Computed values

Calculations on trigonal CsVMoCl₆ (P3m1) with r2SCAN+U yield a largest atomic magnetic moment of 2.43 μB and a magnetisation μ0M of 0.00 T.
With r2SCAN, harmonic, we obtain for orthorhombic perovskite yttrium scandate a r2SCAN-calculated lowest optical vibrational frequency at Γ (minus sign for imaginary modes) of 96 cm^-1, a r2SCAN frequency of the highest-lying Γ phonon before the LO-TO correction of 666 cm^-1, a min. cell-doubling phonon freq. (r2SCAN, imaginary as negative) of 43 cm^-1, a softest unstable phonon frequency calculated with the r2SCAN functional (negative, or 0 if there is none) of 0 cm^-1, a r²SCAN maximum phonon frequency ω_max of 705 cm^-1 and a mean vibrational frequency from the r²SCAN functional of 340 cm^-1.
Calculations on orthorhombic PbSnF₈ (Cmmm) with hybrid DFT (HSE06) yield a theoretical bandgap energy of 3.93 eV.
Calculations on trigonal Bi₂O₂S (bismuth oxysulfide) (P3̄m1) with r2SCAN+D4 yield a cell volume per atom of 18.3 Å³/atom.